First-principles data

Compound  Symmetry  System  Functional  Result
In3BN4  P-43m, cubic  -  PBEsol  density of states within about 0.4 eV of the Fermi level 0.080 states/eV per atom
YAgSnTe3(010) surface  P2_1/m, monoclinic  8.5 Å thick film  HSE06  ionization energy 5.46 eV